gaseous ZnCl(SH) / PBE0-D3(BJ) / molecular dipole: 1.18 D / HOMO eigenvalue: -7.77 eV / calculated E$_{LUMO}$ − E$_{HOMO}$: 6.39 eV / zero-point energy (ZPE): 26.4 kJ mol⁻¹ / molar entropy under standard conditions of pressure, 298 K: 304 J/(mol K) / wavenumber of the strongest IR-active mode in the harmonic approximation: 495 cm-1
gaseous GaCl2(OCH2CF3) / PBE0-D3(BJ) / molecular dipole: 1.61 D / HOMO eigenvalue: -9.19 eV / calculated E$_{LUMO}$ − E$_{HOMO}$: 7.34 eV / zero-point energy (ZPE): 132.2 kJ mol⁻¹ / molar entropy under standard conditions of pressure, 298 K: 439 J/(mol K) / wavenumber of the strongest IR-active mode in the harmonic approximation: 1213 cm-1
gaseous GaF3(C2H4) / PBE0-D3(BJ) / molecular dipole: 4.57 D / HOMO eigenvalue: -9.98 eV / calculated E$_{LUMO}$ − E$_{HOMO}$: 7.89 eV / zero-point energy (ZPE): 156.7 kJ mol⁻¹ / molar entropy under standard conditions of pressure, 298 K: 387 J/(mol K) / wavenumber of the strongest IR-active mode in the harmonic approximation: 710 cm-1
pair of neutral F and Ca atoms in vacuum, lowest state found, a positive value means Ca is the positive end of the dipole / scalar-relativistic r2SCAN / dipole moment at a separation of 1.5 Å: 0.27 D / dipole moment at a separation of 1.6 Å: 0.87 D
gaseous GaMe(OH)2, name: dihydroxo(methyl)gallium / ωB97M-V without VV10//ωB97X-D3(BJ) / μ$_{tot}$: 2.36 D
an isolated pair of neutral C and Ni atoms, lowest electronic state found, positive if the Ni end is positive / scalar-relativistic r2SCAN / dipole moment at a separation of 0.1 Å: -1.81 D / dipole moment at a separation of 0.125 Å: -1.43 D / dipole moment at a separation of 0.15 Å: -1.04 D / dipole moment at a separation of 0.2 Å: -0.75 D / dipole moment at a separation of 0.25 Å: -0.98 D / dipole moment at a separation of 0.3 Å: -1.38 D
gaseous Zr(iPr)(NMe2)3 / PBE0-D3(BJ) / molecular dipole: 1.60 D / HOMO eigenvalue: -5.65 eV / calculated E$_{LUMO}$ − E$_{HOMO}$: 5.33 eV / zero-point energy (ZPE): 880.9 kJ mol⁻¹ / molar entropy under standard conditions of pressure, 298 K: 625 J/(mol K) / wavenumber of the strongest IR-active mode in the harmonic approximation: 2967 cm-1
gaseous Ti(SiH3)Cl3 / PBE0-D3(BJ) / molecular dipole: 0.10 D / HOMO eigenvalue: -7.94 eV / calculated E$_{LUMO}$ − E$_{HOMO}$: 4.64 eV / zero-point energy (ZPE): 74.6 kJ mol⁻¹ / molar entropy under standard conditions of pressure, 298 K: 394 J/(mol K) / wavenumber of the strongest IR-active mode in the harmonic approximation: 819 cm-1